{"formula": "HfBeSi", "sg": "P63/mmc", "case": "spin-orbit: if heavy", "xc": "Ziman's formula (on r²SCAN's electron-phonon coupling, with PBEsol's spin-orbit correction)", "rise of the phonon-limited resistivity with temperature at 300 K [% per K]": 0.426}
{"formula": "hexagonal CaTaB4", "sg": "P6/mmm", "xc": "Ziman's formula (on r²SCAN's electron-phonon coupling, with PBEsol's spin-orbit correction)", "rise of the phonon-limited resistivity with temperature at 300 K [% per K]": 0.504}
{"formula": "orthorhombic ZrTa2C2", "sg": "Immm", "xc": "Ziman's formula (on r²SCAN's electron-phonon coupling, with PBEsol's spin-orbit correction)", "rise of the phonon-limited resistivity with temperature at 300 K [% per K]": 0.423}
{"formula": "ReTcO6", "sg": "Fm-3m", "case": "spin-orbit: if heavy", "xc": "Ziman's formula (on r²SCAN's electron-phonon coupling, with PBEsol's spin-orbit correction)", "rise of the phonon-limited resistivity with temperature at 300 K [% per K]": 0.530}